{"compound": "a-InGaZnO (In:Ga:Zn = 4:1:1)", "system": "O atom (neighbours Zn at 1.97 Å (which has 5 O), Ga at 1.97 Å (4 O), In at 2.19 Å (3 O), In at 2.22 Å (6 O); 3.6 Å from the defect) at an O vacancy (charge 0; the missing O was bonded to 3 In; nearest metals In at 1.5 Å, In at 2.3 Å, In at 2.8 Å, In at 3.8 Å and In at 3.9 Å)", "method": "r2SCAN ΔSCF", "remark": "not checked against measurements; a learned potential made the glass; includes a lasting rearrangement of the glass", "core-level O 1s binding-energy shift (relative to its element's mean in the defect-free film) [eV]": 0.00}
{"compound": "amorphous SiO2 with an amorphous ZrO2 overlayer", "system": "O atom (bonded to 1 Si at 1.60 Å and 1 Zr at 2.00 Å with an angle of 102°; 2.3 Å from the defect's centre; 1.4 Å into the amorphous SiO2 from the interface) at interstitial H (charge -1; 2.5 Å into the amorphous SiO2 from the interface) in a stack", "method": "HSE06 ΔSCF", "remark": "atoms' shifts narrowly missed their lab check; one small model of the interface; includes this model's interface dipole", "core-level O 1s binding-energy shift (relative to the mean line inside the amorphous ZrO2 without the defect) [eV]": -0.15}
{"compound": "amorphous In-Ga-O with In:Ga = 1:2", "system": "O atom (of a hydroxyl; neighbours Ga at 2.02 Å (which has 6 O), In at 2.26 Å (5 O), In at 2.35 Å (7 O); H at 0.994 Å; 0.99 Å from the defect) at interstitial H (charge -1; as a hydroxyl; nearest metals Ga at 2.3 Å, Ga at 2.5 Å, In at 2.5 Å, Ga at 2.9 Å and In at 3.0 Å)", "method": "HSE06 ΔSCF on r2SCAN geometries", "remark": "a learned potential made the glass; metals trap two of the electrons, and in HSE06 such forms are almost never as stable as charge +1; includes a lasting rearrangement of the glass; without the cell's charged background, about 0.2 eV higher per unit of positive charge", "core-level O 1s binding-energy shift (relative to its element's mean in the defect-free film) [eV]": 0.88}
{"compound": "hydroxylated α-Al2O3(0001) (15.3 bridging OH/nm²)", "system": "O atom (in C4H10AlO4; bonded to C and Al; accepting an H bond from O) of the adsorbed product of the step O-AlMe(OiPr)* + O3 → O-Al(OiPr)(OOOMe)* (earlier: AlMe2(OiPr) monomer binds at O-H and loses Me as CH4), coverage = 0.73/nm2", "method": "PBEsol ΔSCF on r2SCAN+rVV10 geometries", "remark": "not checked against measurements; the product may have lower forms", "core-level O 1s binding-energy shift (relative to O bonded to C and Al in gaseous AlMe2(OiPr)) [eV]": -2.03}
{"compound": "a-InGaZnO (In:Ga:Zn = 1:2:1)", "system": "hydroxyl's O at interstitial H (charge +1)", "method": "HSE06 ΔSCF on r2SCAN geometries", "remark": "a learned potential made the glass; without the cell's charged background, about 0.2 eV higher per unit of positive charge; some sites include a lasting rearrangement of the glass", "core-level O 1s binding-energy shift (relative to its element's mean in the defect-free film, mean over the 5 sites where it's bonded to 1 In and 1 Ga) [eV]": 1.44, "core-level O 1s binding-energy shift (relative to its element's mean in the defect-free film, mean over the 3 sites where it's bonded to 1 In, 1 Ga and 1 Zn) [eV]": 1.71}
{"compound": "a-InGaZnO (In:Ga:Zn = 3:2:1)", "system": "O atom (neighbours Ga at 1.97 Å (which has 4 O), Zn at 1.99 Å (4 O), In at 2.18 Å (5 O), In at 2.22 Å (6 O); 2.63 Å from the defect) at an O vacancy holding one H (charge +1; as H on metal; the missing O was bonded to 1 In, 1 Ga and 1 Zn; nearest metals Ga at 1.7 Å, In at 2.0 Å, Zn at 3.2 Å, Ga at 3.2 Å and In at 3.7 Å)", "method": "HSE06 ΔSCF on r2SCAN geometries", "remark": "not checked against measurements; a learned potential made the glass; includes a lasting rearrangement of the glass; without the cell's charged background, about 0.2 eV higher per unit of positive charge", "core-level O 1s binding-energy shift (relative to its element's mean in the defect-free film) [eV]": 0.41}
{"compound": "ordered Hf0.5Zr0.5O2", "space_group": "#7", "system": "gallium-for-hafnium substitution complexed with a lanthanum-for-hafnium substitution, polar orthorhombic phase, Hf and Zr in alternate (001) planes, charge -2, atom: O with 2 Zr at 2.02 to 2.21 Å and 1 Hf at 2.06 Å, 2.9 Å from the defect", "method": "HSE06 ΔSCF on r2SCAN geometries", "remark": "such values missed their lab check", "core-level O 1s binding-energy shift (relative to the same site in the perfect crystal) [eV]": -1.14, "core-level O 1s binding-energy shift (relative to the mean over O's sites in the perfect crystal) [eV]": -0.89}
{"compound": "(001)-oriented monoclinic HfO2 between (001)-oriented Ti3AlC electrodes", "system": "O atom (bonded to 2 Hf at 2.02 to 2.05 Å and 1 Y at 2.27 Å; bonded to the added Y; 4.8 Å into the monoclinic HfO2(001) from the electrode's outer plane) at Y on Hf's site (2.9 Å into the monoclinic HfO2(001) from the electrode's outer plane) in a stack", "method": "r2SCAN ΔSCF", "remark": "atoms' shifts narrowly missed their lab check; one small model of the interface; the stack's own moments are left out", "core-level O 1s binding-energy shift (relative to the same atom without the defect) [eV]": -0.26}
{"compound": "bare wurtzite ZnO(10-10)", "system": "O atom (in ClMoO2; bonded to Mo) of reacted MoO2Cl2 (split into ClMoO2 (on O and Zn) and Cl (on Zn)), coverage 0.75 per nm²", "method": "HSE06 ΔSCF on r2SCAN+rVV10 geometries", "remark": "not checked against measurements; other products may be lower", "core-level O 1s binding-energy shift (relative to O bonded to Mo in gaseous MoO2Cl2) [eV]": -2.46}
{"compound": "InGaZnO4 (amorphous, low density, 4.75 g/cm³)", "system": "O atom (of a hydroxyl; neighbours Ga at 2.05 Å (which has 5 O), Zn at 2.15 Å (4 O), In at 2.33 Å (5 O); H at 0.972 Å; 0.97 Å from the defect) at interstitial H (charge +1; as a hydroxyl; nearest metals Ga at 2.4 Å, Zn at 2.6 Å, In at 2.7 Å, Ga at 3.2 Å and Zn at 3.3 Å)", "method": "LAK ΔSCF on r2SCAN geometries", "remark": "a learned potential made the glass; includes a lasting rearrangement of the glass; without the cell's charged background, about 0.2 eV higher per unit of positive charge", "core-level O 1s binding-energy shift (relative to its element's mean in the defect-free film) [eV]": 1.61}
{"compound": "clean Ge(100)-p(2×2) with buckled dimers", "system": "O atom (bonded to 2 H, and to Ge of the surface) of intact adsorbed H2O, coverage = 0.78/nm2", "method": "HSE06 ΔSCF on r2SCAN+rVV10 geometries", "remark": "not checked against measurements", "core-level O 1s binding-energy shift (relative to O bonded to 2 H in gaseous H2O) [eV]": -0.84}
{"compound": "W(110)/a-Al2O3/W(110) (+6.2 O/nm²)", "system": "added O atom (bonded to 1 Al at 1.82 Å and 3 W at 2.02 to 2.36 Å; 1.3 Å outside the electrode's outer plane) at interstitial O (1.3 Å outside the electrode's outer plane) in a stack", "method": "LAK ΔSCF on r2SCAN geometries", "remark": "atoms' shifts narrowly missed their lab check; one small model of the interface; the stack has a lower, rebuilt form; the shift's zero is unsure by a few tenths of an eV", "core-level O 1s binding-energy shift (relative to the mean line 3 to 5.5 Å from the metal in the amorphous Al2O3 without the defect) [eV]": -0.92}